Simulation summary

HISS gives C_N (site 2 of 8) in Hf2ZrTi5N8 (space group R3m, #160) (x_C = 12.5%) a density of states within about 0.4 eV of the Fermi level of 0.273 states/eV per atom.
AM05 predicts that Mg_Sn^{0} in MgGa2SnN4 (space group Pm, #6) (32 atoms per supercell) (remark: doubtful: the moment doesn't fit the electron count, so bands are partly filled on this k-mesh) has a net spin moment of the cell of 1.885 μB and a largest spin moment on one atom of 0.485 μB.
LDA predicts that Ru_Fe in Mg2Fe3P (space group R-3m, #166) (1/12 substitution) (remark: not the ground state) has a density of states within about 0.4 eV of the Fermi level of 0.836 states/eV per atom, a spin polarisation near the Fermi level of -37.71 %, a net spin moment of the cell of 18.82 μB and a largest spin moment on one atom of 1.806 μB.
MACE-MPA-0 (machine-learned potential) gives Ge_In (next to 2 As and 2 P) in In3PAsSb (space group P-4m2, #115) (1/12 substitution) a substitution energy of 1.0 eV.